zirconium tantalum carbide (ZrTa2C3) (space group P-3m1)
functional: WC+SOC
near-Fermi-level density of states (DOS, window half-width ≈ 0.4 eV): 0.298 states/eV per atom

BAlAsSb (space group P3m1), at 4 GPa
functional: r²SCAN
near-Fermi-level density of states (DOS, window half-width ≈ 0.4 eV): 0.057 states/eV per atom

RuCoNi2Si8 (space group P4mm)
functional: PW91
near-Fermi-level density of states (DOS, window half-width ≈ 0.4 eV): 0.298 states/eV per atom

hafnium tantalum carbide (HfTa2C3) (space group Cmcm)
functional: LDA
near-Fermi-level density of states (DOS, window half-width ≈ 0.4 eV): 0.284 states/eV per atom

WMo2N3 (space group Cmc21), at 5 GPa
functional: WC
near-Fermi-level density of states (DOS, window half-width ≈ 0.4 eV): 0.461 states/eV per atom

Ca5Bi3 (space group P63/mcm), on the lattice of Ba5Bi3
functional: revPBE+D3(BJ)
remark: doubtful
near-Fermi-level density of states (DOS, window half-width ≈ 0.4 eV): 0.504 states/eV per atom

Zn3O2Se (space group P-6m2), at a pressure of 5 GPa
functional: revPBE
near-Fermi-level density of states (DOS, window half-width ≈ 0.4 eV): 0.122 states/eV per atom

WVO4 (space group P21/c), -0.8% biaxial strain in the (010) plane
functional: PBE
near-Fermi-level density of states (DOS, window half-width ≈ 0.4 eV): 0.562 states/eV per atom
spin polarization P close to the Fermi level: 24.09 %
maximum local spin moment: 1.765 Bohr magnetons
strain energy per atom: 1.105 meV per atom
average in-plane stress (tensile positive): -1.474 GPa

Sr3Au2 (space group R-3), +2.25% shear strain between [0001] and [11-20]
functional: PBE
near-Fermi-level density of states (DOS, window half-width ≈ 0.4 eV): 0.660 states/eV per atom
strain energy per atom: 0.571 meV per atom
shear stress σs: 0.242 GPa

cobalt nickel boride (CoNi2B3) (space group Amm2), (001) in-plane biaxial strain of +3%
functional: PBEsol
near-Fermi-level density of states (DOS, window half-width ≈ 0.4 eV): 0.425 states/eV per atom

Nb3VO8 (space group Cmmm)
functional: PBEsol
near-Fermi-level density of states (DOS, window half-width ≈ 0.4 eV): 0.471 states/eV per atom
spin polarization P close to the Fermi level: 28.49 %
maximum local spin moment: 1.838 Bohr magnetons

Sn3PbGe4Si4 (space group Cm), -0.5% uniaxial deformation along [010]
functional: revTPSS
near-Fermi-level density of states (DOS, window half-width ≈ 0.4 eV): 0.065 states/eV per atom

niobium titanium aluminum carbide (NbTiAlC) (space group P-6m2)
functional: PBE
near-Fermi-level density of states (DOS, window half-width ≈ 0.4 eV): 0.351 states/eV per atom

cobalt zinc oxide (Co2ZnO3) (space group C2/m), antiferromagnetic order between adjacent (010) planes
functional: PBEsol
near-Fermi-level density of states (DOS, window half-width ≈ 0.4 eV): 0.973 states/eV per atom
maximum local spin moment: 2.371 Bohr magnetons

Zr4SSe6Te (space group P3m1), +1% biaxial strain in the (0001) plane
functional: PBE+D3(BJ)
near-Fermi-level density of states (DOS, window half-width ≈ 0.4 eV): 0.166 states/eV per atom
strain energy per atom: 1.773 meV per atom
average in-plane stress (tensile positive): 1.128 GPa

δ-MoN (space group P63mc), +0.75% biaxial strain in the (0001) plane
functional: PBEsol
near-Fermi-level density of states (DOS, window half-width ≈ 0.4 eV): 0.394 states/eV per atom
strain energy per atom: 1.859 meV per atom
average in-plane stress (tensile positive): 4.747 GPa